Simulation summary

crystal	system	method	remark	result
AlN	substitutional Ga on the Al site complexed with substitutional Zr on the Al site, charge 0, spin 1/2, about Cs symmetry, nucleus: N with 3 Al at 1.85 to 1.87 Å and 1 Zr at 2.14 Å, 2.14 Å from the atom with the most spin	DD-PBE0 on HSE06 geometries	the sign means little, as η is near 1	quadrupole coupling eQVzz/h of ¹⁴N 0.59 MHz
GaN	substitutional Zn on the Ga site complexed with the N vacancy, charge +1, spin 1/2, about Cs symmetry, nucleus: N with 4 Ga at 1.90 to 1.98 Å, 1.9 Å from the atom with the most spin, mean of 2 alike	r2SCAN on HSE06 geometries	this charge is never the stable one	quadrupole coupling eQVzz/h of ¹⁴N 0.56 MHz; net spin on the atom (in its Voronoi cell) 0.035 electrons
baddeleyite (ZrO$_{2}$)	substitutional Al on the Zr site complexed with substitutional N on the O site, charge -1, spin 1/2, on the O site with 3 Zr at a mean 2.09 Å, about C1 symmetry, nucleus: N with 1 Al at 2.00 Å and 2 Zr at 2.20 to 2.22 Å, part of the defect and with the most spin	r2SCAN on HSE06 geometries	this charge is never the stable one	quadrupole coupling eQVzz/h of ¹⁴N 6.05 MHz; net spin on the atom (in its Voronoi cell) 0.871 electrons
cubic BN	substitutional Be on the B site complexed with the N vacancy, charge -1, spin 1/2, about Cs symmetry, nucleus: N with 4 B at 1.54 to 1.56 Å, 1.54 Å from the atom with the most spin, mean of 2 alike	r2SCAN on HSE06 geometries	-	quadrupole coupling eQVzz/h of ¹⁴N 0.18 MHz; net spin on the atom (in its Voronoi cell) 0.020 electrons